Calculated properties

FeSi-type osmium monosilicide, neutral Si-on-Os antisite (SiOs), 32 atoms per supercell
functional: RPBE
remark: doubtful: the moment doesn't fit the electron count, so bands are partly filled on this k-mesh
calculated max. energy gap near EF: 0.266 eV
calculated energy separation between the highest filled and lowest empty states: 0.000 eV
experiment: undoped OsSi (P213): band gap 0.34 eV (direct)

NbMoS₂Se₂ (space group P3m1, trigonal)
functional: r2SCAN+D3(BJ)
density of electronic states g(E) within roughly 0.4 eV on either side of the Fermi level: 0.397 states/eV per atom

YSc₂InN₄ (space group I4/mmm, tetragonal)
functional: DFT (PBEsol)
isotropic shear modulus μ (Hill approximation): 122.2 GPa
isotropic Young's modulus in the Voigt–Reuss–Hill (VRH) scheme: 301.8 GPa
C11: 342.1 GPa
C12: 100.2 GPa
C13: 120.2 GPa

VSi2 (space group P3112), Zn substituting for Si, 1 in 18
functional: DFT (PBE)
ΔE_sub: 1.0 eV

Li₅Mg (space group P6̄2m, hexagonal), (101̄0) facet, 9.1-Å-thick slab
functional: DFT (PBE)
density of electronic states g(E) within roughly 0.2 eV on either side of the Fermi level: 0.552 states/eV per atom

ordered In₀.₅Al₀.₅As₀.₂₅P₀.₅Sb₀.₂₅ (space group Pm, monoclinic)
functional: PET-OMAD-S (machine-learned potential)
enthalpy of formation: -0.2 eV/atom

ZrGa3, (100) film, about 10 Å thick
functional: DFT (PBE)
calculated bandgap: 0.0 eV

Fe₆SnGe₂Si₃ (space group P3m1, trigonal)
functional: PET-OMat-S (machine-learned potential)
isotropic shear modulus μ (Hill approximation): 75.07 GPa
isotropic Young's modulus in the Voigt–Reuss–Hill (VRH) scheme: 192.6 GPa
highest zone-center phonon frequency of the computed cell: 422.7 cm⁻¹
mixing energy relative to Fe₂GeSi and Fe₂SnSi in the P6̄m2 structure: 9.111 meV atom⁻¹

iron(II) sulfide (space group P4/nmm, tetragonal), 2D slab, 2L
functional: PBE+D3(BJ)
remark: doubtful
density of electronic states g(E) within roughly 0.2 eV on either side of the Fermi level: 0.527 states/eV per atom

BaSrZrSnO₆ (space group F4̄3m, cubic)
functional: GW (G₀W₀@PBE)
calculated bandgap: 6.2 eV

GaAl₂ (space group C2/c, monoclinic), (001) facet, 4.6-Å-thick slab
functional: DFT (PBEsol)
work function Φ: 4.3 eV

Zn₃InAlO₆ (space group R3m, rhombohedral), Tl replacing Zn (TlZn) (site 1 of 3), substitution level 1/12
functional: DFT (PBE)
remark: doubtful
net spin magnetic moment per cell: 0.125 Bohr magnetons
maximum spin magnetic moment on a single atom: 0.026 Bohr magnetons

TaMoCN (space group P3m1, trigonal), W replacing Ta (WTa) (next to 6 C), substitution level 1/8
functional: DFT (PBE)
lattice parameter a: 2.939 Å
lattice constant c: 11.48 Å
mean dopant-site bond length (CN = 6): 2.241 Å
relative variation of the volume per atom: -0.607 %

GeAsSe (space group Pnna, orthorhombic), 2D slab, 3L
functional: PBE+D3(BJ)
cleavage energy Ecl: 0.4 J m-2

La₃LuO₆ (space group Cm, monoclinic), (010) facet, 5.8-Å-thick slab
functional: HSE06 hybrid DFT
remark: doubtful: the cell's symmetry or starting geometry may have kept it from a lower structure
calculated bandgap: 3.6 eV

NiCuAl₂ (space group P4/mmm, tetragonal), (110) facet, 4.1-Å-thick slab
functional: optB86b-vdW
work function Φ: 4.8 eV

titanium monoxide, slab cut parallel to the (112̄0) plane, ca. 8 Å thick, outermost titanium exchanged for cobalt
functional: rVV10
net magnetization: 0.2 μB per atom

CaMgWMoO8 (space group I-4)
functional: RPBE
remark: doubtful: it includes the strain energy of another functional's geometry
enthalpy of formation: -2.3 eV/atom

cristobalite-type BPO4 (space group I-4), Ge substituting for B, 1 in 5
functional: DFT (PBE)
ΔE_sub: 4.3 eV

TaMoC₂ (space group P6̄m2, hexagonal), (112̄0) facet, 8.9-Å-thick slab
functional: r2SCAN meta-GGA
density of electronic states g(E) within roughly 0.2 eV on either side of the Fermi level: 0.485 states/eV per atom

2H-SiC (space group P63mc), (10-10) surface, 10.7 Å film, hydrogen-capped
functional: DFT (PBE)
ionisation energy: 4.9 eV

TaP₄ (space group C2/c, monoclinic), (001) facet, 11.1-Å-thick slab
functional: DFT (PBE)
remark: doubtful: it includes the strain energy of another functional's geometry
surface energy per unit area: 1.0 J m-2

In3Al3SbP2As3 (space group P31m), Zn substituting for Al, 1 in 9
functional: DFT (PBEsol)
ΔE_sub: 0.9 eV

ordered Cd₀.₄Zn₀.₆Se₀.₈Te₀.₂ (space group Imm2, orthorhombic)
functional: DFT-LDA
calculated minimum direct band gap: 0.242 eV

Ru3Rh (space group Imm2)
functional: LAK
remark: doubtful: it includes the strain energy of another functional's geometry
alloy formation energy referenced to the P63/mmc phases of ruthenium and rhodium: 10.77 meV atom⁻¹

ordered CsCl₀.₅Br₀.₅ (space group P4/mmm, tetragonal), neutral Br vacancy (VBr), 32 atoms per supercell
functional: r2SCAN meta-GGA
average outward displacement of the defect's nearest neighbors: -0.013 Å
maximum host-atom displacement: 0.013 Å

Ga2SeS (space group R3m), Cl substituting for S (site 1 of 2), 1 in 8
functional: r2SCAN+D3(BJ)
lattice parameter a: 3.679 Å
lattice constant c: 47.22 Å
mean dopant-site bond length (CN = 3): 2.641 Å
relative variation of the volume per atom: 0.470 %

ferroelectric LiTaO3 (space group R3c), (11-20) surface, 5.2 Å film
functional: DFT (PBE)
surface energy per unit area: 0.9 J m-2

Sn₆As₃I₂Cl (space group C2/m, monoclinic), neutral Sn-on-I antisite (SnI), pure-element reservoirs, 36-atom supercell
functional: PET-OMAD-S (machine-learned potential)
E_f: 1.1 eV

TaNb₂P₃ (space group P6̄m2, hexagonal), (112̄0) facet, 5.0-Å-thick slab
functional: DFT (PBE)
work function Φ: 4.4 eV

alpha-platinum dioxide (space group P3̄m1, trigonal), 2D slab, 1 layer thick
functional: revTPSS
ionisation energy: 7.1 eV

Tl2FeGeTe4 (space group I-42m), (100) surface, 4.1 Å film
functional: DFT (PBEsol)
net magnetization: 0.5 μB per atom